First-principles data

Na₂Sb₄O₁₁ (R-3c, rhombohedral), (10-10) plane strained biaxially by -1%
functional: PET-OMat-S+D3(BJ) (machine-learned potential)
energy relative to the unstrained cell: 1.820 meV/atom
mean in-plane stress, positive in tension: -2.463 GPa

ordered KAgSe₀.₅Te₀.₅ (P4mm, tetragonal), +2.4% [001] uniaxial strain, lateral dimensions fixed
functional: PBEsol
calculated band gap: 0.43 eV